Computed values

According to r2SCAN with HSE06 band edges, the ErSi/c-BN(001) interface (remark: this method failed its lab check; 4f levels left out) has an electron barrier of 3.47 eV and a hole barrier of 2.31 eV. At the r2SCAN+rVV10 with HSE06 band edges level, a tetragonal TiAl(101)/monoclinic La2Si2O7(100) Schottky contact (remark: this method failed a lab check: a barrier's change between two metals on one substrate) shows an electron barrier of 2.84 eV and a hole barrier of 4.10 eV. According to r2SCAN with HSE06 band edges, the ZrIr3/Si(110) interface (remark: this method failed its lab check) has an electron barrier of 0.35 eV and a hole barrier of 0.77 eV. At the r2SCAN+rVV10 with HSE06 band edges level, a hexagonal SrAg5(10-10)/trigonal BaSb2O6(11-20) Schottky contact (remark: this method failed a lab check: a barrier's change between two metals on one substrate) shows an electron barrier of 1.42 eV and a hole barrier of 3.44 eV. At the r2SCAN with HSE06 band edges level, ZrW2 on BeTe(001) (remark: this method failed its lab check) shows an electron barrier of 1.61 eV and a hole barrier of 0.80 eV. According to r2SCAN+rVV10 with HSE06 band edges, a monoclinic Ti8Se3(001)/cubic SiGe(110) Schottky contact (remark: this method failed a lab check: a barrier's change between two metals on one substrate) has an electron barrier of 0.76 eV and a hole barrier of 0.25 eV. According to r2SCAN with HSE06 band edges, the MoSi2/Si(111) interface, with Hf segregated at the interface (remark: this method failed its lab check) has an electron barrier of 0.61 eV and a hole barrier of 0.51 eV. At the r2SCAN with HSE06 band edges level, the HfSi/ZnS(110) interface (remark: this method failed a lab check: a barrier's change between two contacts on one III–V crystal; this method failed a lab check: a barrier's change between two nitrides or other such compounds on Si or Ge) shows an electron barrier of 0.24 eV and a hole barrier of 3.12 eV. At the r2SCAN with HSE06 band edges level, the ErAu2/GaN(000-1) interface (remark: this method failed its lab check; 4f levels left out) shows an electron barrier of 1.17 eV and a hole barrier of 1.98 eV. At the r2SCAN+rVV10 with HSE06 band edges level, the brookite-type TiO2(001)/Sb(0001) interface shows an electron barrier of 0.90 eV. According to r2SCAN with HSE06 band edges, Ti2Pd on ZnSe(001) (remark: this method failed its lab check) has an electron barrier of 0.72 eV and a hole barrier of 1.57 eV. At the r2SCAN+rVV10 with HSE06 band edges level, a cubic LaSn3(110)/monoclinic As2Se3(010) Schottky contact (remark: this method failed a lab check: a barrier's change between two metals on one substrate) shows an electron barrier of 0.99 eV and a hole barrier of 0.98 eV. At the r2SCAN with HSE06 band edges level, Yb on ZnTe(001) (remark: this method failed a lab check: a barrier's change between two contacts on one III–V crystal; this method failed a lab check: a barrier's change between two nitrides or other such compounds on Si or Ge) shows an electron barrier of 0.12 eV and a hole barrier of 1.84 eV. At the r2SCAN+rVV10 with HSE06 band edges level, the Al(110)–single-layer SnSe interface (remark: the sheet didn't stay whole; this method failed a lab check: a barrier's change between two contacts, against spectra) shows an electron barrier of 0.572 eV and a hole barrier of 0.973 eV. At the r2SCAN+rVV10 with HSE06 band edges level, a hexagonal LaCu2(0001)/α-Li3N(10-10) Schottky contact (remark: this method failed a lab check: a barrier's change between two metals on one substrate) shows an electron barrier of 1.07 eV and a hole barrier of 0.94 eV. According to r2SCAN with HSE06 band edges, the ZrAl3/diamond(001) interface (remark: this method failed its lab check) has an electron barrier of 4.19 eV and a hole barrier of 1.10 eV. At the r2SCAN with HSE06 band edges level, the Er3Si5/Si(110) interface, with N segregated at the interface (remark: this method failed its lab check; 4f levels left out) shows an electron barrier of 0.47 eV and a hole barrier of 0.65 eV. According to r2SCAN+rVV10 with HSE06 band edges, the baddeleyite-type ZrO2(−111)/Os(0001) interface has an electron barrier of 2.05 eV. According to r2SCAN with HSE06 band edges, the VCoSi/AlGaAs2(001) interface (remark: this method failed its lab check) has an electron barrier of 0.92 eV and a hole barrier of 0.82 eV. According to r2SCAN with HSE06 band edges, the NbB/InAlAs2(001) interface (remark: this method failed its lab check) has an electron barrier of 0.56 eV and a hole barrier of 0.80 eV. According to r2SCAN+rVV10 with HSE06 band edges, a tetragonal TaP(101)/TiO2(101) [I4_1/amd] Schottky contact (remark: this method failed a lab check: a barrier's change between two metals on one substrate) has an electron barrier of 0.23 eV and a hole barrier of 3.37 eV. At the r2SCAN+rVV10 with HSE06 band edges level, the α-silicon nitride-type Si3N4(0001)/Ni(111) interface shows an electron barrier of 3.82 eV. According to r2SCAN+rVV10 with HSE06 band edges, a tetragonal TiAlN2(001) [rock salt (100)]/rhombohedral LiTaO3(11-20) Schottky contact (remark: this method failed a lab check: a barrier's change between two metals on one substrate) has an electron barrier of 0.31 eV and a hole barrier of 4.93 eV. At the r2SCAN with HSE06 band edges level, the VNi2/AlN(0001) interface (remark: this method failed its lab check) shows an electron barrier of 3.19 eV and a hole barrier of 2.42 eV. According to r2SCAN with HSE06 band edges, the PtSi/CdZnTe2(110) interface (remark: this method failed a lab check: a barrier's change between two contacts on one III–V crystal; this method failed a lab check: a barrier's change between two nitrides or other such compounds on Si or Ge) has an electron barrier of 0.74 eV and a hole barrier of 0.73 eV. At the r2SCAN with HSE06 band edges level, the PtBi/4H-SiC(000-1) interface (remark: this method failed its lab check) shows an electron barrier of 1.28 eV and a hole barrier of 1.86 eV. According to r2SCAN+rVV10 with HSE06 band edges, Fm-3m Rh(100) on Pnma SrSnO3(010) (remark: this method failed a lab check: a barrier's change between two metals on one substrate) has an electron barrier of 1.01 eV and a hole barrier of 2.57 eV. According to r2SCAN+rVV10 with HSE06 band edges, a rhombohedral PdCoO2(0001)/rhombohedral RbLaO2(0001) Schottky contact (remark: this method failed a lab check: a barrier's change between two metals on one substrate) has an electron barrier of 4.09 eV and a hole barrier of 0.65 eV. According to r2SCAN+rVV10 with HSE06 band edges, Fm-3m TbTe(100) on Cc Cu2GeS3(010) (remark: this method failed a lab check: a barrier's change between two metals on one substrate; 4f levels left out) has an electron barrier of 0.11 eV and a hole barrier of 1.12 eV. At the r2SCAN with HSE06 band edges level, the ScSi/Si(110) interface, with Sn segregated at the interface (remark: this method failed its lab check) shows an electron barrier of 0.45 eV and a hole barrier of 0.67 eV. At the r²SCAN level, Si(111)/WSi2(110) heterointerface with As atoms occupying Si sites (areal density 1.95 × 10¹⁴ cm⁻²) (remark: an idealized interface; this method failed its lab check) shows an electron barrier of 0.05 eV and a hole barrier of 0.73 eV. At the r2SCAN+rVV10 with HSE06 band edges level, a cubic FeCo(110)/β-SiB3(110) Schottky contact (remark: this method failed a lab check: a barrier's change between two metals on one substrate) shows an electron barrier of 0.92 eV and a hole barrier of 1.27 eV.